Calculated properties

Within HSE06+D3, NF7C (R3m, No. 160) is found to have a formation energy per atom of -1.3 eV/atom.
Within DFT (r2SCAN), VTiC2 (P-3m1, No. 164) is found to have a formation energy per atom of -0.8 eV/atom.
LaAgO2 (R-3m) was studied in r2SCANh, where its formation energy per atom equals -2.2 eV/atom.
CsKPdC2 (P41212) was studied in DFT (PBEsol), where its formation energy per atom equals 0.1 eV/atom.
Within r2SCAN+rVV10, ZnHgTe2 (Pna21, No. 33) is found to have a formation energy per atom of -0.3 eV/atom.
Within r2SCAN+rVV10, Bi2OF4 (R-3m) is found to have a formation energy per atom of -2.3 eV/atom.
Within r2SCAN+rVV10, Pd2KSe3 (P-3m1, No. 164) is found to have a formation energy per atom of -0.7 eV/atom.
Within hybrid DFT (HSE06), MnZnS2 (Pmc21, No. 26) is found to have a formation energy per atom of -1.1 eV/atom.
Within DFT (r2SCAN), Be2GeO4 (P21/c, No. 14) is found to have a formation energy per atom of -2.4 eV/atom.
Fe15V4Ti4Si9 (R3m, No. 160) was studied in DFT (r2SCAN), where its formation energy per atom equals -0.4 eV/atom.
Gd3O3N (R3m, No. 160) was studied in DFT (r2SCAN), where its formation energy per atom equals -3.1 eV/atom.
Within r2SCAN+rVV10, InSi2P (Pmn21, No. 31) is found to have a formation energy per atom of -0.1 eV/atom.
Within r2SCAN+rVV10, ScAsSe3 (Pnma, No. 62) is found to have a formation energy per atom of -1.0 eV/atom.
IrRhLi2 (P-6m2, No. 187) was studied in r2SCAN+rVV10, where its formation energy per atom equals -0.2 eV/atom.
Within DFT (r2SCAN), Al8Ir7Os (Pm-3m, No. 221) is found to have a formation energy per atom of -1.0 eV/atom.
Within r2SCAN+U, MnF4 (I41md, No. 109) is found to have a formation energy per atom of -2.4 eV/atom. Experimentally, MnF4 (phase not stated) has a formation enthalpy of -1108 kJ/mol (298 K).